First-principles data

[r²SCAN] TaW (space group P-1), V(W)^{0} (site 4 of 4), 32-atom cell: density of states within about 0.4 eV of the Fermi level = 0.786 states/eV per atom
[HSE] ThSi2 (space group P6/mmm), neutral Si interstitial, 24-atom cell, Si-rich (remark: doubtful: it includes the strain energy of another functional's geometry): formation energy = 3.9 eV
[RS-DDH] K2MgH4Cr2O10 (space group P-1), Se substituting for O (site 2 of 5), 1 in 20: calculated widest gap near the Fermi level = 4.403 eV, calculated gap between filled and empty levels = 4.403 eV
[vdW-DF2] Nb2Fe3Co (space group R-3m): density of states within about 0.4 eV of the Fermi level = 1.295 states/eV per atom, spin polarisation near the Fermi level = -0.74 %, largest spin moment on one atom = 1.163 μB
[GGA-PBEsol] Hf2CSb (space group R-3m), B(C), 1 in 7: density of states within about 0.4 eV of the Fermi level = 0.557 states/eV per atom
[N12] CsCl-type RhIn (space group Pm-3m): density of states within about 0.4 eV of the Fermi level = 0.514 states/eV per atom
[GGA-PBEsol] (10-10)-oriented Ca2RhIn3 surface (space group P6_3/mmc), 15.3 Å film: work function = 3.2 eV
[LDA] (11-20)-oriented Ca2NBr surface (space group R-3m), 3.7 Å film (remark: doubtful: it includes the strain energy of another functional's geometry): surface energy = 0.7 J/m2